GAM gives the Ba2SrGe6 (1 0 0) surface (space group Immm, No. 71) (9.3 Å thick) a work function φ of 3.21 eV.
HSE06 predicts that a substitutional As impurity at the S site (As_S) (site 5 of 6) in Zn4S3Te (space group Cm, No. 8) (sublattice concentration 1/12) (remark: doubtful: the k-mesh, or the interpolation on it, may be too coarse) has a computed maximum gap around the Fermi energy of 1.332 eV, a cell spin magnetic moment of 0.000 μB and a largest single-site spin moment (m_max) of 0.000 μB.
HSEsol predicts that Li on a lattice site (Li_Si) in lonsdaleite elemental silicon (sublattice concentration 1/48) (remark: doubtful) has a cell spin magnetic moment of 1 μB.
HSE12 gives NbMo5PtAg (space group Pmm2, No. 25) a N(E) within ~0.4 eV of E_F of 0.711 states/eV per atom.
r²SCAN gives neutral antisite Al on the P sublattice (Al_P) (next to 1 Al and 3 In) in In2Al3P4Sb (space group Cm, No. 8) (30 atoms/cell) (remark: doubtful: the moment doesn't fit the electron count, so bands are partly filled on this k-mesh) a computed maximum gap around the Fermi energy of 0.718 eV and a computed HOMO-LUMO gap of 0.000 eV.
GGA-PBEsol predicts that Ti substituting for V in YV4Fe8 (space group I4/mmm) (1 in 8) (remark: doubtful) has a cell length a of 8.333 Å, a length of lattice vector c of 4.640 Å, an average distance from the dopant site to its 14 nearest neighbors of 2.689 Å and a lattice volume change on a per-atom basis of 0.798 %.
PET-MAD-S 1.6 (machine-learned potential) predicts that TiIrZn2 (space group P21/m, No. 11) has an atomic volume of 14.4 Å3/atom.
r²SCAN+rVV10 predicts that the Sc4Co2Au (0001) surface (space group R-3m, No. 166) (21.3 Å thick) has a surface formation energy of 1.42 J/m².
r²SCAN predicts that a neutral N vacancy defect (Vac_N) (next to 1 Ga and 3 In) in ScIn3GaN5 (space group R3m, No. 160) (30-atom supercell, referenced to the pure elements) has an energy of formation of 2.07 eV.
LDA gives a substitutional Au impurity at the Zn site (Au_Zn) in Mg2HgZnS4 (space group I-42m, No. 121) (sublattice concentration 1/5) a cell spin magnetic moment of 0.987 μB and a largest single-site spin moment (m_max) of 0.243 μB.
r²SCAN+SOC predicts that a substitutional La impurity at the Ti site (La_Ti) in CsCl-type TiRu (La doping level: 12.5%) has a N(E) within ~0.4 eV of E_F of 0.377 states/eV per atom.
GGA-PBEsol gives WPd7Pt (space group Imm2, No. 44) a N(E) within ~0.4 eV of E_F of 0.793 states/eV per atom and a mixing enthalpy with respect to I4/mmm WPt8 and I4/mmm WPd8 of -7.798 meV/atom.